According to PBEsol (partly with r²SCAN force constants) + T-matrix and Boltzmann transport, As on O's site in beta-Ga2O3 (C2/m) (threefold (two tetrahedral Ga neighbors) O site, charge -1, As relaxed off the site, no free-carrier scattering, 1e20 defects/cm³, averaged over directions) (remark: the same calculation in r2SCAN missed its lab check on dopants that give free carriers; the defect's scattering is probably a little low) has a phonon thermal conductivity at 200 K of 18.6 W m⁻¹ K⁻¹, a phonon thermal conductivity at 400 K of 9.82 W m⁻¹ K⁻¹ and a phonon thermal conductivity at 600 K of 6.81 W m⁻¹ K⁻¹.